DFT results

crystal & space group & method & closest atom–atom distance [angstrom] \\
\hline
ordered Mg0.5Cd0.25Zn0.25O & Cm, no. 8 & HSE & 1.954 \\
Ba2CaWO6 & C2/m & r²SCAN & 1.932 \\
K2PuCl6 & C2/m, no. 12 & GGA-PBEsol & 2.567 \\
K2PbSn2Se4 & C2/m, no. 12 & HSE & 2.640 \\
Ta2S3 & P21/m & r²SCAN & 2.388 \\
K2HOBr & P21/m & HSE & 0.961 \\
InGa5N6 & C2 & HSE & 1.944 \\
CaIrO4 & P21/c, no. 14 & r²SCAN & 1.834 \\
RaCoN3 & C2/m & r²SCAN & 1.170 \\
Ta10W & C2/m, no. 12 & r²SCAN & 2.798 \\
Cu2HfS3 & C2/m, no. 12 & r²SCAN & 2.221 \\
K2MoO2S2 & C2/c, no. 15 & HSE & 1.733 \\
Cs2TiF4Cl2 & C2/m, no. 12 & GGA-PBEsol & 1.855 \\
Zr2S3 & C2/m, no. 12 & r²SCAN & 2.531 \\
Rb2Li2PbO4 & C2/m & r²SCAN & 1.933 \\
BaC2 & C2/c & HSE & 1.251 \\
Ag2Cu3F8 & C2/m, no. 12 & r²SCAN & 1.893 \\
Sc6SiS5 & C2/m, no. 12 & r²SCAN & 2.585 \\
NdH2O2Cl & P21/m, no. 11 & GGA-PBEsol & 0.980 \\
Pt6Ag5 & C2/m, no. 12 & r²SCAN & 2.687 \\
Cs2TlSb & P21/m, no. 11 & HSE & 3.021 \\
wilkmanite (Ni3Se4) & - & r²SCAN & 2.381 \\
Mg2La8In & C2/m, no. 12 & r²SCAN & 3.348 \\
Sc6SiSe3S2 & C2/m & r²SCAN & 2.590 \\
Sn5BiSe6 & C2/m, no. 12 & r²SCAN & 2.963 \\
AgCdInS3 & Cm, no. 8 & HSE & 2.424 \\
YHOSe & P21/m & HSE & 0.969 \\
Bi2O2Se & C2/c, no. 15 & HSE & 2.152 \\
CdBiS2Cl & C2/m, no. 12 & HSE & 2.583 \\
VMoO5 & Cm, no. 8 & r²SCAN & 1.636 \\
Ba2Ta2O7 & C2/m, no. 12 & HSE & 1.830 \\
CaAuGa & C2/m, no. 12 & r²SCAN & 2.586 \\